ωB97M-V//ωB97X-D3(BJ) gives the gas-phase dissociation PhPO3H2⁻ → C6H6O2P (SMILES O=[P](O)c1ccccc1) + OH⁻ (parent molecule: phenylphosphonic acid) (remark: not checked against measurements; the ion is at best metastable) a 0 K dissociation energy of 3.30 eV.
ωB97M-V//ωB97X-D3(BJ) predicts that the gas-phase dissociation BMe3(NMe3)⁺ → BMe2(NMe3) + CH3⁺ (remark: not checked against measurements) has a 0 K dissociation energy of 5.74 eV.
ωB97M-V//ωB97X-D3(BJ) gives the reaction GeF2(OH)⁺(g) → GeF(OH)(g) + F⁺(g) (remark: not checked against measurements) a 0 K dissociation energy of 11.06 eV.
ωB97M-V//ωB97X-D3(BJ) gives the gas-phase dissociation Zr(CH2tBu)Cl3⁻ → ZrCl3⁻ + CH2tBu (remark: not checked against measurements; a ground state's spin is unsure) a 0 K dissociation energy of 2.78 eV.
ωB97M-V//ωB97X-D3(BJ) predicts that the gas-phase dissociation InCpMe2⁺ → InCpMe + CH3⁺ (remark: not checked against measurements) has a 0 K dissociation energy of 4.86 eV.
ωB97M-V//ωB97X-D3(BJ) gives the gas-phase dissociation Ir(MeCp)(chd)⁺ → Ir(chd)⁺ + MeCp (chd: 1,3-cyclohexadiene) (remark: not checked against measurements) a 0 K dissociation energy of 4.90 eV.
ωB97M-V//ωB97X-D3(BJ) gives removal of a neutral CO fragment from CoI(CO)3⁺ in vacuum to leave CoI(CO)2⁺ (remark: not checked against measurements; a ground state's spin is unsure) a 0 K dissociation energy of 0.99 eV.
ωB97M-V//ωB97X-D3(BJ) predicts that the gas-phase dissociation SiClBr3⁺ → SiClBr2⁺ + Br (remark: not checked against measurements) has a 0 K dissociation energy of 1.03 eV.
ωB97M-V//ωB97X-D3(BJ) predicts that the gas-phase dissociation MoOCl(NEtMe)⁻ → MoOCl⁻ + NEtMe (remark: not checked against measurements; a ground state's spin is unsure) has a 0 K dissociation energy of 3.20 eV.
ωB97M-V//ωB97X-D3(BJ) gives the gas-phase dissociation Mn(MeCp)(CO)2⁻ → Mn(CO)2⁻ + MeCp (remark: not checked against measurements; a ground state's spin is unsure; spin-contaminated) a 0 K dissociation energy of 4.17 eV.
ωB97M-V//ωB97X-D3(BJ) gives the gas-phase dissociation LaCl2(NMe2)⁺ → LaCl2 + NMe2⁺ (remark: not checked against measurements; a ground state's spin is unsure; the ion is taken intact, though it has a lower isomer) a 0 K dissociation energy of 5.00 eV.
ωB97M-V//ωB97X-D3(BJ) gives the O⁻ + WF dissociation channel of isolated WOF⁻ (remark: not checked against measurements; a ground state's spin is unsure) a 0 K dissociation energy of 8.09 eV.
ωB97M-V//ωB97X-D3(BJ) gives the gas-phase dissociation GeCl2(py)⁺ → GeCl(py) + Cl⁺ (py: pyridine) (remark: not checked against measurements) a 0 K dissociation energy of 9.02 eV.
ωB97M-V//ωB97X-D3(BJ) predicts that gas-phase fragmentation of the SnH(OH)3⁻ anion to SnH(OH)2⁻ and neutral OH (remark: not checked against measurements) has a 0 K dissociation energy of 2.10 eV.
ωB97M-V//ωB97X-D3(BJ) predicts that the gas-phase dissociation SiCl3(OPh)⁺ → SiCl2(OPh) + Cl⁺ (remark: not checked against measurements) has a 0 K dissociation energy of 9.38 eV.
ωB97M-V//ωB97X-D3(BJ) gives the gas-phase dissociation InMe(vinyl)⁻ → InMe⁻ + C2H3 (remark: not checked against measurements) a 0 K dissociation energy of 2.75 eV.
ωB97M-V//ωB97X-D3(BJ) predicts that the gas-phase dissociation GaMe(OEt)⁺ → Ga(OEt) + CH3⁺ (remark: not checked against measurements) has a 0 K dissociation energy of 4.19 eV.
ωB97M-V//ωB97X-D3(BJ) gives the gas-phase dissociation BCl3(thf)⁻ (rearranged) → BCl3⁻ + THF (thf: tetrahydrofuran) (remark: not checked against measurements) a 0 K dissociation energy of 1.91 eV.
ωB97M-V//ωB97X-D3(BJ) predicts that the reaction VO2F⁺(g) → VO2(g) + F⁺(g) (remark: not checked against measurements; the double hybrid and the other functionals disagree) has a 0 K dissociation energy of 11.56 eV.
ωB97M-V//ωB97X-D3(BJ) predicts that the dissociation of gas-phase GeHFCl⁺ into GeHF⁺ and Cl (remark: not checked against measurements) has a 0 K dissociation energy of 3.75 eV.
ωB97M-V//ωB97X-D3(BJ) predicts that the gas-phase dissociation SnCl2(NEt2)⁻ → SnCl(NEt2)⁻ + Cl (remark: not checked against measurements) has a 0 K dissociation energy of 4.44 eV.
ωB97M-V//ωB97X-D3(BJ) gives the gas-phase dissociation AsI⁻ → As⁻ + I (remark: not checked against measurements) a 0 K dissociation energy of 2.73 eV.
ωB97M-V//ωB97X-D3(BJ) predicts that the gas-phase reaction TeO2(OH)⁻ → TeO(OH)⁻ + O (remark: not checked against measurements) has a 0 K dissociation energy of 4.79 eV.
ωB97M-V//ωB97X-D3(BJ) predicts that the gas-phase dissociation CF3COMe⁺ → CF3C(O)CH2⁺ (rearranged) + H (parent molecule: 1,1,1-trifluoroacetone) (remark: not checked against measurements) has a 0 K dissociation energy of 3.22 eV.